First-principles data

* ordered GaSb0.75As0.25 (#215): PET-OMat-S (machine-learned potential) aggregate shear-wave velocity V_S 2.390 km s⁻¹, θ_D from elastic constants 258.5 K
* V2AlGaO6 (R3): PBEsol magnetic moment 0.40 μB per atom
* BST50 (BaSrTi2O6) (#107), vanadium dopant on a Ti site, 1 in 6: PBEsol substitution energy 2.25 eV
* PtAu (11-20) surface (#187), 5.6 Å film: r2SCAN (remark: doubtful) DOS near E_F (about ±0.2 eV) 0.815 states/eV per atom